Computed values

(0001) surface of fluorinated α-Al₂O₃, 10.2 F atoms/nm², top Al atom (originally bonded to 3 F and 3 O) carrying 1 Br (the surface has 1 F fewer), for a reconstructed variant of the surface, lateral cell area 1.37 nm² | r2SCAN+rVV10 (remark: the surface has many rebuilt forms, and lower ones may exist) | outward displacement of the Al atom 0.02 Å | number of the Al atom's remaining bonds to the surface 5